Formula; Symmetry; Case; Method; Remark; Result
unsupported (001) nanosheet comprising 6 cationic layers of orthorhombic Pca21-HfO2; -; spontaneous polarization along c, positive termination gains 1 F⁻ and negative termination has 1 O swapped for F, both per 26 Å²; r2SCAN+rVV10; not checked against measurements; "out-of-plane distance between metal-ion layers 1 and 2, numbered from the positively poled face 2.381 Å; out-of-plane distance between metal-ion layers 2 and 3, numbered from the positively poled face 2.501 Å; out-of-plane distance between metal-ion layers 3 and 4, numbered from the positively poled face 2.504 Å; out-of-plane distance between metal-ion layers 4 and 5, numbered from the positively poled face 2.529 Å; out-of-plane distance between metal-ion layers 5 and 6, numbered from the positively poled face 2.493 Å"
alpha-quartz SiO2; P3221; B on Si's site next to P on Si's site, charge 0, atom: B with 3 O at 1.37 to 1.38 Å, part of the defect; PBEsol ΔSCF on r2SCAN geometries; such values missed their lab check, which had only other elements; B 1s XPS chemical shift vs. B on the Si site (q = -1) 1.27 eV
a single Cu adatom at a B step (with a triangular microfacet), with W in every second site of its edge, of Cu(111); -; -; transition-state theory on PBEsol; "the same calculation in r2SCAN+rVV10 missed its lab check on barriers; the added element's arrangement is assumed; the prefactor is assumed, and may be tenfold off; only a scale, as the barrier is under 3 kT"; "step-down rate per path via exchange with a step-edge atom at 25 °C 1.3e+12 s⁻¹; step-down rate per path via exchange with a step-edge atom at 100 °C 1.4e+12 s⁻¹; step-down rate per path via exchange with a step-edge atom at 250 °C 1.5e+12 s⁻¹; step-down rate per path via exchange with a step-edge atom at 400 °C 1.6e+12 s⁻¹"
gas-phase reaction BeEt2 → BeEt + Et; -; -; a collision-limit estimate on PBE0-D3(BJ); not checked against measurements; "upper bound on log10(k∞/s⁻¹) at 200 °C -18.7; upper bound on log10(k∞/s⁻¹) at 300 °C -12.0; upper bound on log10(k∞/s⁻¹) at 400 °C -7.4"
a-InGaZnO4 at a low density of 5.24 g/cm³; -; "O atom (neighbours Ga at 1.92 Å (which has 4 O), Ga at 1.94 Å (4 O), Zn at 2.00 Å (3 O), Zn at 2.34 Å (4 O); 2.68 Å from the defect) at an O vacancy (charge 0; the missing O was bonded to 2 In and 2 Zn; nearest metals In at 1.7 Å, Zn at 1.9 Å, In at 2.1 Å, Zn at 2.1 Å and Ga at 3.4 Å)"; DFT-r2SCAN; "not checked against measurements; a learned potential made the glass; with the core hole its sign may differ"; "initial-state O 1s binding energy relative to the average for oxygen in the defect-free film 0.64 eV; initial-state contribution to the O 1s binding energy shift, referenced to the same atom with no defect present 0.52 eV"
Ru(0001) (clean surface); -; "O atom (bonded to C, and to Ru of the surface; one of 3 alike) of intact adsorbed tricarbonyl(2,3-dimethylbutadiene)ruthenium, areal coverage of 0.99 per square nanometer"; PBEsol ΔSCF on r2SCAN+rVV10 geometries; "not checked against measurements; at best metastable, as a reacted form is lower"; O 1s binding energy plus the adsorbate-free surface's work function, minus the 1s binding energy of O bonded to C in gas-phase Ru(dmbd)(CO)3 -2.96 eV
Si0.5Ge0.5(100)-2×1 with 1 ML of H (one on every dimer atom); -; "surface Ge atom (bonded to H and 2 Ge, and to N of the adsorbate; level with the adsorbate-free surface's top heavy atom) beside reacted NF3 (split into F2N (on Ge) and F (on Si)), areal coverage of 0.82 per square nanometer"; r2SCAN on r2SCAN+rVV10 geometries; "one random arrangement of the alloy; other products may be lower"; "ground-state Bader charge of Ge 0.75 e; QTAIM charge of Ge in the presence of the core hole, including the hole's charge 0.57 e"
F + Ga system (two neutral atoms in free space); -; lowest-energy spin-unrestricted solution found; scalar-relativistic MP2; unlike r2SCAN's; N_α − N_β at R = 0.8 Å 0.00
HfN; Fm-3m; Pt migration by the vacancy mechanism, on N's site, paired with a vacancy of N; DFT-r2SCAN; not checked against measurements; vacancy–solute binding energy, positive for attraction 0.07 eV
gaseous SiMe3(OtBu); -; name: (tert-butoxy)trimethylsilane; B2GP-PLYP-D3(BJ)//ωB97X-D3(BJ); not checked against measurements; "vertical ionization energy 9.62 eV; AIE 8.95 eV"
C (carbon); Fd-3m, #227; C–C defect pair (C_i–C_i), charge +1, C2h symmetry, local vibrational mode: the highest of 5 found about its light atoms, shared by the defect's C and C; DFT-r2SCAN; the defect has a further local mode, which wasn't calculated; "KE(C)/KE(mode) for one of the defect's two C atoms 0.31; fraction of the mode's kinetic energy on the other of the two defect C atoms 0.31; fraction of the mode's kinetic energy on one C atom 1.33 Å from the defect C (largest among 4 such atoms) 0.09; mode kinetic energy fraction on the 2nd largest contributor of the 4 C neighbors 1.33 Å from the defect's C 0.09; proportion of the mode's vibrational kinetic energy localized on one C neighbor 1.33 Å from the C of the defect (3rd highest of 4 such neighbors) 0.09; proportion of the mode's vibrational kinetic energy carried by one C neighbour 1.33 Å from the C of the defect (4th highest of 4 such neighbours) 0.09"
Ba-substituted polar orthorhombic ZrO2 with Ba on 3.12% of cation sites and 1.56% of the O sites vacant to compensate it; -; biaxially strained (-3%) (001) film, one Zr31BaO63 special quasi-random supercell, monodomain state, direction 1 the long axis and direction 3 the polar axis, with P measured from fluorite; DFT-PBEsol; not checked against measurements; "piezoelectric stress constant e31 -0.56 C m⁻²; piezoelectric stress constant e32 -2.20 C m⁻²; piezoelectric stress constant e15 0.00 C m⁻²; piezoelectric stress constant e24 0.85 C m⁻²"